DFT results

Q: What does r2SCAN give for Sc on Si's site next to interstitial F in 4H-SiC (space group P63mc) (4H polytype, charge -2, on the Si site with 4 C at 1.88 to 1.89 Å) (remark: such values missed their lab check)?
A: The initial-state C 1s binding-energy shift from the perfect crystal (mean over 2 atoms 1.9 Å from the defect's centre) is -2.08 eV, the initial-state Si 2p binding-energy shift from the perfect crystal (mean over 2 atoms 2.2 Å from the defect's centre) is -0.70 eV, the initial-state C 1s binding-energy shift from the perfect crystal (one atom 2.4 Å from the defect's centre) is -1.00 eV, the initial-state Si 2p binding-energy shift from the perfect crystal (mean over 2 atoms 2.6 Å from the defect's centre) is -0.84 eV, the initial-state C 1s binding-energy shift from the perfect crystal (one atom 2.8 Å from the defect's centre, the lower in value of 2 sorts there) is -1.63 eV and the initial-state C 1s binding-energy shift from the perfect crystal (one atom 2.8 Å from the defect's centre, the higher in value of 2 sorts there) is -0.75 eV.

Task: estimate the r2SCAN result for the (Be_C + Si_C) complex in diamond (carbon) (defect charge of 0) (remark: such values missed their lab check; one k-point can split like atoms by about 0.3 eV).
Answer: initial-state C 1s binding-energy shift from the perfect crystal (mean over 3 atoms 1.7 Å from the defect's centre) -0.83 eV, initial-state C 1s binding-energy shift from the perfect crystal (mean over 3 atoms 2.4 Å from the defect's centre) -1.36 eV, initial-state C 1s binding-energy shift from the perfect crystal (mean over 3 atoms 2.7 Å from the defect's centre) 0.75 eV, initial-state C 1s binding-energy shift from the perfect crystal (mean over 2 atoms 2.9 Å from the defect's centre) -0.17 eV and initial-state C 1s binding-energy shift from the perfect crystal (mean over 3 atoms 3.1 Å from the defect's centre) 0.52 eV